First-principles data

Within DFT-r2SCAN, Ti6C5 [C2/m] is found to have an unscreened plasma frequency of 3.35 eV, a √⟨v_F²⟩ of 4.16 ×10⁵ m/s, a resistivity–mean free path product (ρλ) of 19.1 ×10⁻¹⁶ Ω m², a plasma frequency along the direction where it is lowest of 2.86 eV, a maximum Drude plasma frequency of 3.75 eV and a product of resistivity and electron mean free path along the most favourable axis of 15.5 ×10⁻¹⁶ Ω m².
Within DFT-r2SCAN, InSc2N [P63/mmc] is found to have an ε2 at 0.5 eV excluding the intraband (Drude) term of 28, an ε2 at 0.75 eV excluding the intraband (Drude) term of 26, an ε2 at 1 eV excluding the intraband (Drude) term of 16, an ε2 at 1.25 eV excluding the intraband (Drude) term of 10, an ε2 at 1.5 eV excluding the intraband (Drude) term of 13 and an ε2 at 2 eV excluding the intraband (Drude) term of 13.
C12H19Cl2N3OPd [P-1] was studied in DFT-HSE06, where its computed band gap equals 4.2 eV.
RhNi3Li2O8 [C2/m] was studied in r2SCAN+U, where its nearest-neighbour Ni–O distance equals 1.87 Å, its nearest-neighbour Li–O distance equals 1.90 Å and its nearest-neighbour Rh–O distance equals 1.96 Å.
GaIrRhY2 [Imm2] was studied in DFT-r2SCAN, where its density of states at the Fermi level equals 0.50 per eV per atom.
Cu3Sr2O4Cl2 [I4/mmm] was studied in DFT-HSE06, where its computed band gap equals 2.5 eV.
ordered KLiTe0.5Se0.5 [P4mm] was studied in r2SCAN+rVV10, where its ΔE(VB1–VB2) equals 0.00 eV.
Au2InGa [C2/m] was studied in DFT-r2SCAN, where its DOS at the Fermi level (SOC included) equals 0.34 per eV per atom.
Ru2HfSc2 [Cmmm] was studied in DFT-r2SCAN, where its volume per atom equals 20 Å³/atom.
Within r2SCAN+U, BaMo2O2(P2O7)2 [P21/c] is found to have an average QTAIM charge of Ba of 1.75 e, an average QTAIM charge of Mo of 2.73 e, an average QTAIM charge of P of 3.88 e and an average QTAIM charge of O of -1.42 e.
Within r2SCAN+U, MoTaHfO6 [P-31c] is found to have a modulus of the tantalum nuclear quadrupole coupling e²Qq/h of 1099 MHz, a highest NQR transition frequency for Ta of 235 MHz, a principal component of the electric field gradient at the molybdenum site of 1.09 ×10²¹ V/m², an EFG asymmetry (Mo) of 0.00, a modulus of the molybdenum nuclear quadrupole coupling e²Qq/h of 0.579 MHz and a highest NQR transition frequency for Mo of 0.174 MHz.
Within DFT-r2SCAN, Sc6P5 [C2/m] is found to have an optical reflectivity R at 450 nm of 43 %, an optical reflectivity R at 550 nm of 43 %, an optical reflectivity R at 633 nm of 42 % and an optical reflectivity R at 650 nm of 41 %.
Cr4MnCuSe8 [F-43m] was studied in DFT-r2SCAN, where its average QTAIM charge of Cu equals 0.50 e, its average QTAIM charge of Mn equals 1.15 e, its average QTAIM charge of Cr equals 1.25 e and its average QTAIM charge of Se equals -0.83 e.
ZnBiO2F [P21/m] was studied in r2SCAN+rVV10 shifted to the HSE06 gap, where its n∞ equals 2.03, its clamped-ion dielectric permittivity ε(∞) equals 4.11, its index of refraction n for 589 nm light equals 2.08, its birefringence Δn at long wavelengths equals 0.122, its double refraction for 589 nm light equals 0.141 and its reciprocal dispersive power equals 25.
thortveitite-type indium pyrosilicate was studied in DFT-r2SCAN, where its average Bader volume per In atom equals 12.1 Å3, its average Bader volume per Si atom equals 2.7 Å3 and its average Bader volume per O atom equals 14.6 Å3.
ordered ZnIn1.5Ga3.5 [P2/m] was studied in DFT-r2SCAN, where its ε2 at 0.5 eV excluding the intraband (Drude) term equals 203, its ε2 at 0.75 eV excluding the intraband (Drude) term equals 119, its ε2 at 1 eV excluding the intraband (Drude) term equals 82, its ε2 at 1.25 eV excluding the intraband (Drude) term equals 54, its ε2 at 1.5 eV excluding the intraband (Drude) term equals 40 and its ε2 at 2 eV excluding the intraband (Drude) term equals 25.
C30H32N6NiO4P2S4 [P-1] was studied in r2SCAN+rVV10, where its average QTAIM charge of N equals -0.84 e, its average QTAIM charge of H equals 0.06 e, its average QTAIM charge of Ni equals 1.01 e, its average QTAIM charge of C equals 0.18 e, its average QTAIM charge of P equals 2.66 e and its average QTAIM charge of O equals -1.26 e.
In3Rh2Ti2 [R-3m] was studied in DFT-r2SCAN, where its volume-specific absorption cross-section σ_abs/V of a small sphere in H₂O (400–700 nm) equals 12 μm²/μm³ and its volume-specific absorption cross-section σ_abs/V of a small sphere in H₂O (700–1350 nm) equals 3.9 μm²/μm³.
Ni12NbGe3 [P4/mmm] was studied in DFT-r2SCAN, where its average Bader volume per Nb atom equals 11.9 Å3, its average Bader volume per Ni atom equals 10.9 Å3 and its average Bader volume per Ge atom equals 12.6 Å3.
Mg4PtCu2 [R-3m] was studied in DFT-r2SCAN, where its volume-specific absorption cross-section σ_abs/V of a small sphere in H₂O (400–700 nm) equals 18 μm²/μm³ and its volume-specific absorption cross-section σ_abs/V of a small sphere in H₂O (700–1350 nm) equals 4.2 μm²/μm³.
UFr2Te3O12 [R-3m] was studied in DFT-r2SCAN, where its computed band gap equals 0.0 eV.
Within DFT-r2SCAN, RuCuAl [Cmmm] is found to have a worst-axis resistivity scaling figure of merit ρ0 × λ of 20.2 ×10⁻¹⁶ Ω m².
Within DFT-r2SCAN, AgLuSrS3 [C2/m] is found to have an electron band mass of 0.44 mₑ.
Within DFT-r2SCAN, ordered LaAu2Ga1.5Al0.5 [P-4m2] is found to have a lightness (L*) of 80, a colour parameter a* of -5, a CIE 1976 b* coordinate of 7 and a C*ab of 9.
Within DFT-r2SCAN, SnRh4As3 [Imm2] is found to have a principal component of the electric field gradient at the tin site of -6.75 ×10²¹ V/m² and an EFG asymmetry (Sn) of 0.32.
Within r2SCAN+U, V3Sr2O8 [C2/m] is found to have a band gap pressure coefficient of -15.7 meV/GPa, a computed change in band gap per unit volumetric strain of 1.86 eV, a computed hydrostatic deformation potential of the lowest direct gap (dE/d ln V) of 2.55 eV, a volume dependence of the magnetic moment, ∂ln m/∂ln V of 0.34 and a hydrostatic bulk modulus of 118 GPa.
Within DFT-HSE06, AgRbTe [P63/mmc] is found to have a computed band gap of 1.4 eV.
ScMnCu4Zn2 [P4/mmm] was studied in DFT-r2SCAN, where its formation energy from the elements equals -0.1 eV/atom.
GdPtGe2 [Immm] was studied in DFT-r2SCAN, where its magnetic moment per atom equals 0.0 μB/atom.
Within DFT-r2SCAN, ScMgNi2 [P4/mmm] is found to have a real part of the dielectric constant at a wavelength of 633 nm of -4.3 and an imaginary relative permittivity (2nk) at 633 nm of 9.6.
Within r2SCAN+rVV10, YSr3Se4 [Cmmm] is found to have an energy width ΔE of the hyperbolic window of 0.00 eV and a mean interband ε″ (800–2500 nm) of 0.76.
PdRa2H6 [Cmce] was studied in r2SCAN shifted to the HSE06 gap, where its RI at 589 nm (along a) equals 2.20, its n (E ∥ b, λ = 589 nm) equals 2.51 and its n (E ∥ c, λ = 589 nm) equals 2.51.